Compound & Functional & Remark & Result \\
\hline
Co3Sr on amorphous ZrO2 & r²SCAN & a learned potential made the glass; this method failed a lab check: effective work function on HfO₂ & Φ_m,eff 3.57 eV \\
BaPt gate electrode on a-Al2O3 & r²SCAN & a learned potential made the glass; this method failed a lab check: effective work function on HfO₂ & Φ_m,eff 3.35 eV \\
Os3Ni gate electrode on a-HfSiO4 & r²SCAN & a learned potential made the glass; this method failed a lab check: effective work function on HfO₂ & Φ_m,eff 4.67 eV \\
Pb3Mo gate electrode on a-SiO2 & r²SCAN & a learned potential made the glass & Φ_m,eff 3.88 eV; work function Φ of the detached electrode 3.92 eV; work of adhesion W_ad for rigid separation 0.041 J/m^2 \\